Simulation summary

compound, space group, system, theory, result
Cu2S4SiZn, No. 7, -, DFT-HSE06, lattice thermal conductivity along a at 300 K by the Boltzmann equation in HSE06 5.24 W/(m K); lattice thermal conductivity along b at 300 K by the Boltzmann equation in HSE06 4.71 W/(m K); lattice thermal conductivity along c at 300 K by the Boltzmann equation in HSE06 4.92 W/(m K); free path beyond which half of the heat is carried at 300 K by the Boltzmann equation in HSE06 155.3 nm; mean lattice thermal conductivity with one isotope of each element at 300 K by the Boltzmann equation in HSE06 4.92 W/(m K); share of the heat-carrying phonons' scattering that is by four-phonon collisions at 300 K by the Boltzmann equation in HSE06 12.4 %
CuO3Ta, No. 12, -, DFT-r2SCAN, electronic permittivity by r2SCAN 4.90
AlSSm2, No. 63, -, DFT-r2SCAN, free path beyond which half of the heat is carried at 300 K by the Boltzmann equation in r2SCAN 78.8 nm; share of the heat-carrying phonons' scattering that is by four-phonon collisions at 300 K by the Boltzmann equation in r2SCAN 10.2 %; rise in the lattice thermal conductivity in r2SCAN at 300 K with one isotope of each element 6.21 %
Y3Cu4Si4, Immm, "wavelength: 1550, thickness: 10", "r2SCAN, from the optical spectrum", plasma energy of the free electrons 3.14 eV